Computed values

[r2SCAN] hcp Ru asymmetric 64° GB (8 9̄ 1 12)/(3 2 5̄ 1̄8) with interstitial O, site ranked 12 of 159 from the most stable by a learned potential, 0.8 solute atoms per nm² (remark: the solute changed the boundary's structure): minimum O–Ru separation = 1.98 angstrom, Bader charge on the oxygen solute = -0.97 e, V_Vor of solute O = 11.4 Å³